rhombohedral Ba₂LaNbO₆ (#148), in the unit cell of Ba₂LaBiO₆ by GGA-PBEsol -> minimum optical phonon frequency ω_min at the Γ point (imaginary modes negative) 18.14 cm-1, mean high-frequency relative permittivity 4.901, isotropically averaged refractive index n(λ → ∞) 2.214, optical birefringence (extraordinary minus ordinary) -0.017